Simulation summary

Calculations on the band of the antisymmetric Al-O stretch of OH bonded to Al (mixed with the bend of OH bonded to Si; one mode per cell) at the reacting site before the step Al-O-H* + Hf(NMe2)4 → Al-O-Hf(NMe2)3* + HNMe2 (earlier: AlMe3 monomer binds at O-H and loses Me as CH4, then H2O replaces the grafted group's Me with OH, releasing CH4 (twice)) on α-cristobalite SiO2(101) with 4.9 single silanols per nm² (1.6 nm² cell) with DFT (PBEsol) (remark: not checked against measurements) yield an infrared intensity per cell for polarization perpendicular to the surface of 41 km/mol.
Calculations on a surface F atom (bonded to Al; 0.1 Å below the adsorbate-free surface's top heavy atom; one of 7 alike) beside intact adsorbed SiH2Cl2 on F-covered AlN(0001) (3 F per 4 topmost Al) (coverage 1.00 per nm²) with r2SCAN+rVV10 (remark: the slab has an unscreened polarization field; at best metastable, as a reacted form is lower; a bond of the surface opens) yield an internuclear distance of the fluorine-aluminum bond of 1.65 angstrom.
With r2SCAN ΔSCF on r2SCAN+rVV10 geometries, we obtain for a C atom (bonded to H and C, and to 2 Ru of the surface; one of 2 alike) of intact adsorbed C2H2 on O(2×2)/Ru(0001) surface with hcp-site O at 1/4 ML coverage (coverage 0.99 per nm²) (remark: not checked against measurements) a C 1s core-level shift relative to C bonded to H and C in gas-phase C2H2 (adsorbate-free surface's work function added) of -2.76 eV, an initial-state part of the C 1s shift (relative to C bonded to H and C in gaseous C2H2, after adding the adsorbate-free surface's work function) of 1.59 eV and a final-state (screening) part of the C 1s shift (relative to C bonded to H and C in gaseous C2H2, after adding the adsorbate-free surface's work function) of -4.35 eV.
With PBEsol ΔSCF on r2SCAN geometries, we obtain for a Zr atom (bonded to 4 O at 1.99 to 2.34 Å and 1 N at 2.11 Å; bonded to the added N; 2.3 Å into the orthorhombic Hf0.5Zr0.5O2 from the electrode's outer plane that the polarization points away from) at N on O's site (1.8 Å into the orthorhombic Hf0.5Zr0.5O2 from the electrode's outer plane that the polarization points away from) in a stack of W(001)/o-Hf0.5Zr0.5O2/W(001) capacitor (remark: atoms' shifts narrowly missed their lab check; one small model of the interface; a final state screened by an electron from the metal, up to 1 eV under the poorly screened one; the oxide's binding energies are probably too high) a Zr 3d binding energy relative to gas-phase ZrF4 (solid referenced to the Fermi level, gas to the vacuum level) of -9.70 eV.
Calculations on Be on Si's site in 4H-SiC (P63mc) (4H polytype, charge -1, spin 1/2, on the hexagonal site of Si, about Cs symmetry, nucleus: C with 4 Si at 1.89 to 1.90 Å, 2.95 Å from the atom with the most spin, mean of 2 alike) with PBEsol on HSE06 geometries yield a carbon-13 contact hyperfine coupling of 8.89 MHz, an axial component b of the carbon-13 hyperfine tensor (A∥ = a + 2b) of 5.72 MHz and an integrated spin magnetization in the atom's Voronoi volume of 0.052 electrons.
With TASK, we obtain for C replacing O near the interface of an amorphous HfO2 layer on amorphous InGa3Zn2O8 (6.8 Å into the amorphous InGa3Zn2O8 from interface 2) (remark: one site in one model; shallow levels aren't counted; the defect moves or rebonds away from this site; includes a wider rearrangement of the stack) a stable charge state at the VBM of amorphous InGa3Zn2O8 of 6 e and a stable charge state at the CBM of amorphous InGa3Zn2O8 of -2 e.
With HISS, we obtain for hydrogen interstitial (H_i) in amorphous In-Al oxide with In:Al = 2:1 (mean over sites) (remark: a learned potential made the glass; not checked against measurements; leaves out levels buried in the valence band, so may be too shallow; some of its traps are shallow in r2SCAN, and may ionise in a larger cell) an ε_KS − ε_CBM for the occupied defect state, charge -1, hydroxyl with two trapped electrons beside it of -1.06 eV.
With HSE06 + transition-state theory with a kT/h prefactor, we obtain for an O vacancy near the interface of HfO2/SiO2 on Si(110) (4.8 Å into the amorphous HfO2 from interface 2, the first interface of SiO2 with HfO2, total charge +1, reaction: H in the O vacancy → the vacancy + H on a nearby anion) (remark: one path at one site in one model; the products have a lower arrangement; not checked against measurements) a log10 k_r (s⁻¹, ZPE-corrected, T = 125 °C) of 11.0 and a log10 k_r (s⁻¹, ZPE-corrected, T = 400 °C) of 12.0.
With r2SCAN+rVV10, we obtain for ZnO(10-10)-supported Nb_4 (clean surface, wurtzite phase) (lowest flat-lying form) (remark: the flat form isn't level) a shortest Nb-Nb bond length in the cluster of 2.43 angstrom, a closest contact with a surface O atom of 1.94 angstrom, a Bader charge transfer from the cluster to the support (positive when the cluster loses electrons) of 2.31 e, a net spin magnetization of the cluster by Hirshfeld partitioning of 1.7 μB and an E_adh (vs. isolated cluster at its as-adsorbed geometry, positive if bound) of 10.97 eV.
With DFT (PBEsol), we obtain for BAs (F-43m) (in shear on (111) along [1-10], other stresses relaxed) (remark: not checked against measurements) an engineering shear strain at peak shear stress of 31.5 %.
Calculations on an In atom (bonded to 6 O; 3.70 Å from the defect) at an O vacancy with one H 4.4 Å away (charge +1; as H on metal; the missing O was bonded to 1 In and 2 Ga; the metals nearest to the vacant site are Ga at 2.1 Å, Ga at 2.5 Å, In at 2.7 Å, In at 3.1 Å and Ga at 3.2 Å) in amorphous ternary oxide containing indium and gallium in a mole ratio of 2 to 1 with DFT (r2SCAN) (remark: such values missed their lab check, which had only other elements; a learned potential made the glass) yield a nuclear quadrupole interaction constant C_Q(¹¹⁵In) of -124 MHz and a quadrupolar asymmetry of 0.81.
With r2SCAN+rVV10, we obtain for polar orthorhombic (Pca21) HfO2 with Y on 6.25% of the cation sites and compensating vacancies on 1.56% of the O sites ((111) film at -2% biaxial strain, one quasi-random Hf30Y2O63 cell) a mean polar off-site displacement of the anion sublattice from fluorite of 0.280 angstrom.
Calculations on a freestanding (001)-oriented monoclinic Hf0.5Zr0.5O2 (P21/c) thin film with a thickness of 6 cation layers (Hf and Zr in alternate planes, 2×1 cell, bare, doped with 1 Ge for Hf per 53 Å² cell, dopants in the second cation layer at the face with the lower vacuum level before doping) with one-shot HSE06 on r2SCAN+rVV10 orbitals and geometries (remark: the same calculation in r2SCAN+rVV10 missed its lab check) yield an E_seg of Ge from mid-film, negative = favorable of -0.114 eV per Ge.
Calculations on Ti replacing Sc at the coincidence-site interface joining the (111) face of Al3Sc to the N-terminated (000-1) face of wurtzite AlN (one solute atom per 1.16 nm², matched at 4:13 surface cells, rotated by 13.9°, AlN strained by 3.2% and 3.2%) with DFT (r2SCAN) (remark: this method missed its lab check; an idealized interface, with no sites tried inside the AlN; the conductor would break within itself first; the fracture surfaces are metastable) yield a Rice-Wang change in work of separation per solute atom, solute on the Al3Sc fracture surface (negative if embrittling) of -0.28 eV and a segregation-induced change in W_sep per unit area (solute staying on the Al3Sc fracture surface) of -0.04 J m-2.
Calculations on Sn replacing In near the interface of an amorphous HfO2 layer on amorphous In3GaZn2O8 (1.8 Å into the amorphous In3GaZn2O8 from interface 2, at a site bonded to 6 O) with hybrid DFT (HSE06) (remark: one site in one model) yield a total spin magnetization in charge state +1 of 0.00 μB, a distance from the Sn atom to its nearest bonded neighbor, O, in the +1 charge state of 2.103 angstrom and a Q(Sn) from IAO analysis, charge state +1 of 1.71 e.
Calculations on an individual germanium atom adsorbed on Si(111) whose outermost atoms are each terminated by one fluorine atom with transition-state theory on rev-vdW-DF2 with r2SCAN+rVV10's prefactor (remark: the same calculation in r2SCAN+rVV10 missed its lab check on barriers; the adatom is metastable, as it's lower once it enters or rearranges the surface; an idealized termination) yield a per-path rate constant for hopping in the lowest-barrier direction at 25 °C of 3.2e+09 s⁻¹, a per-path rate constant for hopping in the lowest-barrier direction at 100 °C of 1.1e+10 s⁻¹ and a per-path rate constant for hopping in the lowest-barrier direction at 250 °C of 4.7e+10 s⁻¹.
With ωB97M-V//r2SCAN+rVV10, we obtain for RuCp2 adsorbed on a free monolayer of MoSe2 (coverage 0.66 per nm², intact) (remark: not checked against measurements) a binding energy to the surface (negative if bound) of -0.58 eV.
With r2SCAN+rVV10, we obtain for a single Mo adatom on Ta(110) with 0.25 ML Mn substituted into the top layer (remark: this method missed its lab check on metal adatoms; the clean slab's structure differs between functionals; the added element's arrangement is assumed) an E_b of the adatom relative to the free atom (negative = bound) of -5.032 eV.
With r2SCAN on r2SCAN+rVV10 geometries, we obtain for a free-standing (001) slab of polar orthorhombic (Pca21) HfO2 with 6 cation layers (polar axis c, 1×2 cell, with 2 × (OH⁻ added on the positive face and H⁺ added on the negative face), doped with 2 Lu for Hf and 1 O vacancy per 52 Å² cell, dopants in the outermost cation layer at the polarization's negative face) (remark: not checked against measurements; sensitive to the arrangement of H) a ΔE_vac(doped) − ΔE_vac(undoped) with ΔE_vac taken as positive minus negative polar face of -0.94 eV.
With HSE06 on r2SCAN geometries, we obtain for an H atom (of a hydroxyl; nearest O at 0.988 and 2.45 Å; its O has Zn at 1.98 Å (which has 4 O), In at 2.27 Å (5 O), In at 2.31 Å (5 O); H at 1.59 Å) at two interstitial H from a split H2 (charge 0; as one H on metal and a hydroxyl; the metals nearest to either H are Zn at 1.6 Å, Zn at 2.5 Å, In at 2.6 Å, In at 2.6 Å and In at 2.8 Å) in amorphous In-Ga-Zn oxide (In:Ga:Zn = 1:1:2) (remark: such values missed their lab check, which had only other elements; a learned potential made the glass) a ²H quadrupole coupling C_Q (eQV_zz/h) of 0.228 MHz and a quadrupolar asymmetry of 0.02.
Calculations on the ligand transfer Cl* + HI → I* + HCl, which hands I to a top Hf atom (originally bonded to 4 O and 3 Cl) on Cl-covered monoclinic HfO2(-111), 9.2 Cl atoms/nm² (1.31 nm² cell) with RPBE//r2SCAN+rVV10 (remark: not checked against measurements; a far lower form of the product probably exists; includes the strain of a crowded layer; the product has a lower form) yield an energy change of reaction, separated reactants to products after desorption of 1.36 eV and an E_des(product) of -0.11 eV.
With transition-state theory on RPBE with r2SCAN+rVV10's prefactor, we obtain for a single copper adatom on platinum (111) subjected to 1.5% in-plane biaxial compression (remark: not checked against measurements) a per-path rate constant for hopping in the lowest-barrier direction at 25 °C of 6.2e+09 s⁻¹, a per-path rate constant for hopping in the lowest-barrier direction at 100 °C of 2.1e+10 s⁻¹ and a per-path rate constant for hopping in the lowest-barrier direction at 250 °C of 8.2e+10 s⁻¹.
With LAK ΔSCF on r2SCAN geometries, we obtain for an O atom (neighbours In at 2.03 Å (which has 5 O), In at 2.06 Å (5 O), In at 2.12 Å (5 O)) in amorphous ternary oxide containing indium and zinc in a mole ratio of 5 to 1 (defect-free, quenched sample 5) (remark: not checked against measurements; a learned potential made the glass) an E_B(O 1s) − ⟨E_B(O 1s, defect-free film)⟩ of -0.03 eV.
Calculations on F at the Σ11 (113)[1-10] symmetric tilt grain boundary in fcc Al (one solute atom per 0.93 nm²) with DFT (r2SCAN) (remark: only its sign was checked against measurements) yield a free-surface minus interface segregation energy per solute atom (Rice-Wang, negative = embrittling), with the most stable site on either fracture surface of -1.43 eV and a change in ideal work of separation per area, solute in its most stable free-surface site on either side of -0.25 J m-2.
With rev-vdW-DF2, we obtain for CHCO* dissociation into CH* and CO* on Rh(100) a C–C separation in the transition state of the bond undergoing scission of 1.59 angstrom, a rigid-slab imaginary frequency at the first-order saddle point, given as a positive number of 186 cm^-1, a net Bader charge of the adsorbate at the transition state of -0.52 e and a change in forward activation energy on including zero-point energy of -0.05 eV.
Calculations on Al,Mo-codoped polar orthorhombic Hf0.5Zr0.5O2 (Pca2₁) with 12.5% Al and 6.25% Mo on the cation sites (stress-free, one quasi-random Hf13Zr13Al4Mo2O64 cell) with r2SCAN+rVV10 yield an average Bader charge of Al of 2.59 e, an average Bader charge of Hf of 2.73 e, an average Bader charge of Zr of 2.69 e, an average Bader charge of Mo of 2.84 e and an average Bader charge of O of -1.35 e.
Calculations on Sc,Mo-codoped polar orthorhombic ZrO2 (Pca2₁) with 6.25% Sc and 3.12% Mo on the cation sites (stress-free, one quasi-random Zr29Sc2MoO64 cell, uniform polarization reversal through the tetragonal structure) with HSE06 on r2SCAN+rVV10 geometries yield a calculated band gap (at the transition state) of 3.5 eV.
With hybrid DFT (HSE06), we obtain for fluorine interstitial (F_i) in amorphous In-Zn oxide with In:Zn = 1:1 (mean over 4 sites with 1 In + 2 Zn around the defect's anion) (remark: a learned potential made the glass; not checked against measurements; a lower hop is often missed; one hop doesn't show how mobile it is) a lowest F hopping barrier, q = -1 of 0.97 eV.
Calculations on a V_O–Cl pair near the amorphous HfO2/1L WS2 heterointerface (1.1 Å into the amorphous HfO2 from interface 1) with HISS (remark: one site in one model; the defect moves or rebonds away from this site; a lower structure may be missing; not checked against measurements) yield a passivation energy with atoms taken from or released to Cl2 molecules, E_F at mid-gap of 1L WS2 (negative exothermic) of -0.91 eV and a passivation reaction energy (negative if exothermic) from HCl, releasing 1/2 H2 (Fermi level at mid-gap of monolayer WS2) of 0.11 eV.
With DD-PBE0 on HSE06 geometries, we obtain for Ga on Zr's site next to Ta on Zr's site in monoclinic ZrO2 (P21/c) (charge -1, spin 1/2, about C1 symmetry) a N↑ − N↓ summed over all Ga atoms of 0.00 electrons, a N↑ − N↓ summed over all O atoms of 0.25 electrons, a N↑ − N↓ summed over all Ta atoms of 0.59 electrons and a N↑ − N↓ summed over all Zr atoms of 0.15 electrons.
Calculations on an O atom (bonded to 1 In, 2 Ga and 1 Zn; 3.05 Å from the defect) at an O vacancy with one H 2.7 Å away (charge -1; as H on metal; the missing O was bonded to 1 In, 1 Ga and 1 Zn; the metals nearest to the vacant site are In at 1.3 Å, Ga at 1.6 Å, Zn at 2.7 Å, In at 3.1 Å and Ga at 3.4 Å) in amorphous InGaZnO4 (cooled at 270 K/ps) with LAK on r2SCAN geometries (remark: such values missed their lab check; a learned potential made the glass; metals trap two of the electrons, and in HSE06 such forms are almost never as stable as charge +1; the sign means little, as η is near 1) yield a ¹⁷O quadrupole coupling constant (C_Q) of -2.31 MHz.
With ωB97M-V//ωB97X-D3(BJ), we obtain for the gas-phase protolysis Ti(CH3)2Cp2 + HCl → Ti(CH3)2CpCl + CpH a quantum tunnelling correction factor at 100 °C from the Eckart model for the highest transition state of 1, a quantum tunnelling correction factor at 200 °C from the Eckart model for the highest transition state of 1, a quantum tunnelling correction factor at 300 °C from the Eckart model for the highest transition state of 1 and a quantum tunnelling correction factor at 400 °C from the Eckart model for the highest transition state of 1.